{"formula": "t-ZrO2:Tb (P42/nmc) with 12.5% Tb on the cation sublattice and 3.12% charge-compensating V_O on the O sublattice", "case": "zero stress, one Zr28Tb4O62 special quasirandom structure (SQS)", "xc": "DFT-HSE06", "remark": "the same calculation in r2SCAN+rVV10 missed its lab check; the tetragonal cell is distorted, and is tetragonal only on average", "⟨ε^S⟩, static relative permittivity": 34.5, "smallest principal component of the clamped static dielectric tensor": 30.3, "intermediate principal value of the clamped static dielectric tensor": 33.6, "largest principal static relative permittivity ε^S": 39.5}